Q: What does DD-RSH-CAM give for Co_Si in 3C-silicon carbide in F-43m (remark: a charge may not be stable; this method missed its lab check on levels)?
A: The emission FWHM at room temperature for electron capture in charge state +1 is 0.38 eV.

Q: What does DD-RSH-CAM give for Au_Ti in anatase (titanium dioxide) (remark: a charge may not be stable)?
A: The emission FWHM at room temperature for electron capture in charge state +1 is 0.77 eV.

Q: What does HSE give for Ag_i in rhombohedral indium gallium zinc oxide (ZnInGaO4) in R3m (remark: a lower state may be missing; this method missed its lab check on levels)?
A: The emission FWHM at room temperature for electron capture in charge state +2 is 0.63 eV.

Q: What does DD-RSH-CAM give for Ge_B in h-boron nitride (remark: this method missed its lab check on levels)?
A: The PL FWHM (300 K, hole capture, initial charge 0) is 0.85 eV.

Task: estimate the DD-RSH-CAM result for W on Ti's site in tetragonal BaTiO3 in P4mm (remark: the perfect host is probably unstable at 0 K).
Answer: PL FWHM (300 K, hole capture, initial charge +1) 0.74 eV

Task: estimate the HSE result for Ga on Si's site in α-Si3N4 in P31c (on the 6c site with 4 N neighbours at a mean 1.73 Å) (remark: not checked against measurements).
Answer: emission FWHM at room temperature for electron capture in charge state 0 0.65 eV